First-principles data

With r2SCAN-D4/SMD//B3LYP-D4, we obtain for the reaction Si(OH)2(OSiH3)(CH2NH2) + H3PO4 → Si(OH)2(CH2NH2)(OP(O)(OH)2) + SiH3(OH) in aqueous solution (undissociated molecules at 1 mol/L in pure water, no explicit solvent) (remark: checked against only a few measurements) a ΔrG(25 °C) of -57.5 kJ/mol.

With PBE0-D3(BJ)/SMD//B3LYP-D4, we obtain for the aqueous reaction with reactants Br2 and Al(OH)2(PH2)(H2O) and products PH2Br and AlBr(OH)2(H2O) (undissociated molecules at 1 mol/L in pure water, no explicit solvent) (remark: checked against only a few measurements) a ΔrG(25 °C) of -237.1 kJ/mol.

Calculations on the aqueous reaction HF + SiF3(SiH2SiH3) → SiF4 + Si2H6 (undissociated molecules at 1 mol/L in pure water, no explicit solvent) with ωB97M-V/C-PCM//B3LYP-D4 (remark: checked against only a few measurements) yield a ΔrG(25 °C) of -131.1 kJ/mol.

Calculations on the aqueous-phase reaction HF + SiF3(N(CH3)(SiH3)) → SiH3(NHCH3) + SiF4 (undissociated molecules at 1 mol/L in pure water, no explicit solvent) with LC-ωPBE-D3(BJ)/SMD//B3LYP-D4 (remark: checked against only a few measurements; the continuum hydrates HF too weakly) yield a ΔrG(25 °C) of -40.8 kJ/mol.